1. orthorhombic Sc₅Mg₄Zn₂ (Pbam): r2SCAN meta-GGA plasma frequency 2.51 eV, rms Fermi velocity 2.53 ×10⁵ m/s, resistivity times mean free path 22.0 ×10⁻¹⁶ Ω m², lowest plasma frequency 1.74 eV, highest plasma frequency 3.44 eV, resistivity times mean free path along best axis 13.4 ×10⁻¹⁶ Ω m²